First-principles data

formula & symmetry & method & computed band gap [eV] & experiment \\
\hline
tetragonal TaYO4 & #115 & DFT-PBEsol & 2.35 & TaYO4 (phase not stated): optical gap 5.2 eV (luminescence excitation spectrum) \\
monoclinic Ga6P4SbAs & #8 & PBE0 & 2.40 & - \\